DFT results

Q: What does RPBE give for Ru diffusion along the coincidence interface of Mo(001) with TiN(001) (matched at 8:9 surface cells, rotated by 45°, TiN strained by -0.7% and -0.7%) (remark: the same calculation in r2SCAN missed its lab check; an idealized interface)?
A: The energy of the substitutional Ru above the most stable state of Ru there is 0.00 eV, the energy of the pair of substitutional Ru and a vacancy on Mo sites above the most stable state of Ru there is 0.60 eV and the energy of the Ru interstitial or interstitialcy above the most stable state of Ru there is 2.09 eV.